[HSE06 hybrid DFT] Ba2AgInO4 (space group P4/mbm, tetragonal): theoretical lowest direct bandgap = 2.56 eV
[HSE06 hybrid DFT] Ho4Zr3O12 (space group P-1, triclinic) (remark: 4f levels left out): theoretical lowest direct bandgap = 5.99 eV
[HSE06 hybrid DFT] SrThBr6 (space group Pmma, orthorhombic): theoretical lowest direct bandgap = 3.81 eV
[PBE0] LiBeBO3 (space group P2_1/c, monoclinic): theoretical lowest direct bandgap = 9.06 eV, theoretical density = 2.54 g/cc, energy above the convex hull of competing phases = 57 meV per atom